First-principles data

HSE06+D3(BJ) run on monoclinic C21H12OTe2 (No. 13) (remark: doubtful: the cells may differ in a second way, such as a distortion that only some of them made, so their differences needn't come from the stated change) finished: V/N = 11.3 A^3/atom